Simulation summary

compound, symmetry, system, method, remark, result
orthorhombic SrCuGe₃, Cmmm, -, r2SCAN meta-GGA, -, formation energy from the elements -0.31 eV per atom
monoclinic La₁₆OsO₁₆Se₃S₈, Cm, (101̄) face, r2SCAN meta-GGA, may be polar, surface energy σ 0.68 J m⁻²